At the PBEsol on HSE06 geometries level, an Al_Si-Si_N pair in beta-silicon nitride (charge +1, spin 1/2, on the N site with 3 Si at a mean 1.73 Å, about C1 symmetry, nucleus: Si with 3 N at 1.70 to 1.73 Å and 1 Si at 2.21 Å, 2.21 Å from the atom with the most spin) (remark: this charge is never the stable one) shows a net spin on the atom (in its Voronoi cell) of 0.032 electrons.
At the r²SCAN on HSE06 geometries level, a C_Si-O_C pair in 4H-silicon carbide (4H polytype, charge +1, spin 1/2, on the hexagonal site of C and the quasi-cubic site of Si, about Cs symmetry, nucleus: Si with 4 C at 1.88 to 1.93 Å, 3.04 Å from the atom with the most spin, mean of 2 alike) shows a net spin on the atom (in its Voronoi cell) of 0.017 electrons.
At the r²SCAN on HSE06 geometries level, Cr on Si's site in zinc-blende SiGe (F-43m) (an ordered alloy, charge -1, spin 3/2, about C3v symmetry, nucleus: Si with 4 Ge at 2.37 to 2.41 Å, 3.87 Å from the atom with the most spin, mean of 3 alike) (remark: may be spin-contaminated) shows a net spin on the atom (in its Voronoi cell) of -0.001 electrons.
At the r²SCAN on HSE06 geometries level, a S_O-Zr_Si pair in α-quartz silica (charge +3, spin 1/2, about C1 symmetry, nucleus: S with 1 O at 1.58 Å and 1 Si at 2.34 Å, part of the defect and with the most spin) shows a net spin on the atom (in its Voronoi cell) of 0.703 electrons.
At the HSE level, a N_P-O_P pair in zinc-blende gallium phosphide (F-43m, No. 216) (charge 0, spin 1/2, about Cs symmetry, nucleus: Ga with 4 P at 2.36 Å, 3.89 Å from the atom with the most spin, mean of 2 alike) shows a net spin on the atom (in its Voronoi cell) of 0.019 electrons, a net s spin on the atom (in its PAW sphere) of 0.005 electrons, a net p spin on the atom (in its PAW sphere) of 0.008 electrons and a net d spin on the atom (in its PAW sphere) of 0.004 electrons.
At the PBEsol on HSE06 geometries level, a Te_As-V_Ga pair in zinc-blende gallium arsenide (F-43m, No. 216) (charge -1, spin 1/2, about Cs symmetry, nucleus: Ga with 4 As at 2.45 to 2.48 Å, 2.45 Å from the atom with the most spin, mean of 2 alike) (remark: sensitive to the k-mesh) shows a net spin on the atom (in its Voronoi cell) of 0.018 electrons.
According to PBEsol on HSE06 geometries, a Si_Hf-Ta_Hf pair in monoclinic hafnium oxide (charge 0, spin 1/2, about C1 symmetry, nucleus: Si with 3 O at 1.67 to 1.70 Å, part of the defect and with the most spin) has a net spin on the atom (in its Voronoi cell) of 0.553 electrons.
According to r²SCAN on HSE06 geometries, an Al_Mg-Sc_Mg pair in cubic magnesium oxide (Fm-3m, No. 225) (charge +1, spin 1/2, about C2v symmetry, nucleus: Sc with 6 O at 2.13 to 2.20 Å, part of the defect and with the most spin) has a net spin on the atom (in its Voronoi cell) of 0.601 electrons.
At the r²SCAN on HSE06 geometries level, Mg on In's site next to P on In's site in zinc-blende InP (F-43m) (charge 0, spin 1/2, about C1 symmetry, nucleus: In with 4 P at 2.55 to 2.60 Å, 6.38 Å from the atom with the most spin) shows a net spin on the atom (in its Voronoi cell) of 0.010 electrons.
At the r²SCAN on HSE06 geometries level, a La_Zr-Ta_Zr pair in monoclinic zirconia (charge -1, spin 1/2, about C1 symmetry, nucleus: Zr with 7 O at 2.02 to 2.29 Å, 3.96 Å from the atom with the most spin) shows a net spin on the atom (in its Voronoi cell) of 0.034 electrons.
According to DD-PBE0 on HSE06 geometries, S on Si's site next to S on Si's site in diamond cubic Si (Fd-3m) (charge +1, spin 1/2, about D3d symmetry, nucleus: Si with 1 S at 2.30 Å and 3 Si at 2.33 to 2.36 Å, with the most spin, mean of 6 alike) (remark: probably depends on the cell's size; sensitive to the k-mesh) has a net spin on the atom (in its Voronoi cell) of 0.049 electrons.
At the r²SCAN on HSE06 geometries level, a Si_Hf-Ti_Hf pair in hafnon (hafnium silicate) (charge +1, spin 1/2, about C1 symmetry, nucleus: Si with 4 O at 1.56 to 1.68 Å, 1.68 Å from the atom with the most spin) shows a net spin on the atom (in its Voronoi cell) of -0.014 electrons.
According to PBEsol on HSE06 geometries, an Al_La-Y_La pair in A-type lanthanum oxide (charge -1, spin 1/2, about Cs symmetry, nucleus: La with 7 O at 2.34 to 2.74 Å, 6.64 Å from the atom with the most spin, mean of 2 alike) has a net spin on the atom (in its Voronoi cell) of 0.006 electrons.
At the r²SCAN on HSE06 geometries level, a Ge_C-V_C pair in diamond (carbon) (charge +1, spin 1/2, about C2h symmetry, nucleus: C with 4 C at 1.53 to 1.55 Å, 2.44 Å from the atom with the most spin, mean of 4 alike) shows a net spin on the atom (in its Voronoi cell) of 0.018 electrons.
According to HSE, a Hf_Al-Hf_Al pair in α-alumina (R-3c, No. 167) (charge -1, spin 1/2, about Ci symmetry, nucleus: Hf with 6 O at 2.07 to 2.21 Å, part of the defect and with the most spin, mean of 2 alike) has a net spin on the atom (in its Voronoi cell) of 0.314 electrons, a net s spin on the atom (in its PAW sphere) of 0.003 electrons, a net p spin on the atom (in its PAW sphere) of 0.004 electrons and a net d spin on the atom (in its PAW sphere) of 0.271 electrons.
At the HSE level, Cr_Ga in alpha-gallium nitride (charge -1, spin 2, about C3v symmetry, nucleus: Cr with 4 N at 2.02 to 2.10 Å, part of the defect and with the most spin) shows a net spin on the atom (in its Voronoi cell) of 3.614 electrons, a net s spin on the atom (in its PAW sphere) of 0.031 electrons, a net p spin on the atom (in its PAW sphere) of 0.059 electrons and a net d spin on the atom (in its PAW sphere) of 3.404 electrons.
At the PBEsol on HSE06 geometries level, Y on Zr's site next to a vacancy of O in HfZrO4 (Pc) (polar orthorhombic phase, Hf and Zr in alternate (001) planes, charge +2, spin 1/2, on the O site with 1 Hf and 2 Zr at a mean 2.11 Å, about C1 symmetry, nucleus: Hf with 7 O at 2.07 to 2.24 Å, 2.11 Å from the atom with the most spin) shows a net spin on the atom (in its Voronoi cell) of -0.005 electrons.
At the r²SCAN on HSE06 geometries level, a N_O-N_O pair in cassiterite (tin dioxide) (charge +1, spin 1/2, about C1 symmetry, nucleus: Sn with 5 O at 2.05 to 2.10 Å and 1 N at 2.17 Å, 2.95 Å from the atom with the most spin) (remark: this charge is never the stable one) shows a net spin on the atom (in its Voronoi cell) of 0.017 electrons.
According to HSE, Y on Al's site next to interstitial N in wurtzite AlN (P63mc) (charge +1, spin 1, about C1 symmetry, nucleus: Y with 6 N at 2.14 to 2.64 Å, part of the defect, 2.31 Å from the atom with the most spin) has a net spin on the atom (in its Voronoi cell) of 0.047 electrons, a net s spin on the atom (in its PAW sphere) of -0.002 electrons, a net p spin on the atom (in its PAW sphere) of 0.017 electrons, a net d spin on the atom (in its PAW sphere) of 0.046 electrons and a net f spin on the atom (in its PAW sphere) of 0.012 electrons.
According to HSE, a B_Ge-S_Ge pair in diamond-cubic germanium (Fd-3m, No. 227) (at the measured lattice, charge 0, spin 1/2, about Cs symmetry, nucleus: Ge with 4 Ge at 2.45 Å, 6.12 Å from the atom with the most spin, mean of 2 alike) has a net spin on the atom (in its Voronoi cell) of 0.021 electrons, a net s spin on the atom (in its PAW sphere) of 0.003 electrons and a net p spin on the atom (in its PAW sphere) of 0.010 electrons.
At the PBEsol on HSE06 geometries level, a S_O-V_Ga pair in β-gallium oxide (charge 0, spin 1/2, on the Ga site with 4 O at a mean 1.84 Å and the O site with 3 Ga at a mean 1.87 Å, about C1 symmetry, nucleus: S with 1 O at 1.60 Å and 1 Ga at 2.30 Å, part of the defect and with the most spin) (remark: a lower, rearranged state exists) shows a net spin on the atom (in its Voronoi cell) of 0.495 electrons.